{"compound": "MgAl2SnN4 (100) surface", "space_group": "Pmn21, no. 31", "method": "DFT (r2SCAN)", "E_surf [J/m^2]": 2.08}
{"compound": "quaternary Heusler MnCoNiSn (110) surface", "method": "DFT (r2SCAN)", "E_surf [J/m^2]": 1.56}
{"compound": "Mg5PtV12O36 (02-1) surface", "space_group": "P-1, no. 2", "method": "DFT (r2SCAN)", "remark": "may be polar", "E_surf [J/m^2]": 0.89}
{"compound": "PbCu2O4", "space_group": "I41/a", "system": "(110) surface", "method": "r²SCAN+U", "E_surf [J/m^2]": 1.24}